Calculated properties

DFT (PBEsol) gives a 2D sheet of TiPBr (uniaxial strain εyy = +3%, y in-plane and ⊥ shortest lattice vector) a work function of 5.43 eV. LDA+SOC gives a 2D sheet of WReS2Se2 (remark: doubtful) a work function of 4.50 eV. DFT (r2SCAN) gives a 2D sheet of ZrPbPBr a work function of 4.26 eV. DFT (PBE) predicts that a 2D sheet of TaTiMo2Se8 (tantalum titanium molybdenum selenide) has a work function of 5.45 eV. DFT (PBE) predicts that a sheet of WMoS4 has a work function of 5.79 eV. DFT (LDA) gives a 2D sheet of MoReS4 (molybdenum rhenium sulfide) (both in-plane lattice constants changed by -0.8%) a work function of 4.70 eV. DFT (PBEsol) gives a 2D sheet of HfSnZr2Te8 (hafnium tin zirconium telluride) (remark: doubtful) a work function of 5.12 eV. DFT (PBE) predicts that a sheet of MoTe2 has a work function of 4.46 eV. DFT (LDA) predicts that a 2D sheet of ZrSnTe4 (zirconium tin telluride) has a work function of 5.37 eV. DFT (PBEsol) predicts that a 2D sheet of Hf3VSe8 (hafnium vanadium selenide) (both in-plane lattice constants changed by -1.6%) (remark: doubtful) has a work function of 5.18 eV. DFT (PBE) predicts that a sheet of TeMoO6 (+4.5% biaxial strain in its plane) (remark: doubtful) has a work function of 8.34 eV. AM05 predicts that a 2D sheet of ordered CuSe0.5Te0.5 (remark: doubtful) has a work function of 5.40 eV.